Calculated properties

H2FeSO5 in C2/c, neutral O vacancy (3-fold site), 36-atom cell by PBE0 (remark: doubtful) => calculated largest spacing between adjacent energy levels near the Fermi level 3.806 eV
Pb2ZrNbO6 in Fm-3m, cubic by PBEsol => bulk modulus B 178 GPa
Pd2Zn(010) surface in Pnma, orthorhombic, film thickness 4.2 Å by PBE => mean nearest-neighbor separation 2.598 angstrom, separation of the film's two opposite outermost atomic planes 2.347 angstrom, minimum atomic pair distance r_min 2.545 angstrom
LuNbO4 (lutetium niobate) in P21, monoclinic by PBE (remark: doubtful) => hole conductivity effective mass (directional harmonic mean) 2.048 m₀
In2GaAl3As6(100) surface in C2/m, monoclinic, film thickness 13.6 Å by LDA => mean nearest-neighbor separation 2.572 angstrom, separation of the film's two opposite outermost atomic planes 11.88 angstrom, minimum atomic pair distance r_min 2.419 angstrom
K4ZnAs2 in R-3m, rhombohedral, neutral As antisite on the Zn site (AsZn), 28-atom simulation cell by PBE => net spin magnetic moment per cell 1 μ_B, maximum local spin moment 0.157 μ_B
CaCN2 (calcium cyanamide) in R-3m, rhombohedral, (11-20) slab, film thickness 3.7 Å by PBE => IP 5.41 eV
CuPt-ordered Ga2PAs in R3m by HSE06@PBE => calculated energy gap 1.01 eV [experiment: GaP0.5As0.5 (alloy, F-43m): band gap = 2.05 eV]